Formula & Space group & Case & Theory & Mean linear thermal expansion from 300 K to 1600 K in dynamics under a universal potential [10⁻⁶/K] \\
\hline
Lu2O2CN2 & P-3m1 & temperature: 1600 & PET-MAD, by classical dynamics & 10.3 \\